Computed values

| compound | symmetry | method | r²SCAN linear thermal expansion coefficient αc at 300 K [ppm/K] |
|---|---|---|---|
| Al2ZnGeN4 | I-42m, tetragonal | r²SCAN+rVV10, quasi-harmonic to first order | 3.1 |